First-principles data

MgCrV3S8 (space group R3m)
functional: r²SCAN with spin–orbit coupling
anisotropy constant K: -0.057 MJ/m³
magneto-crystalline anisotropy energy E$_{MCA}$: -0.021 meV per magnetic atom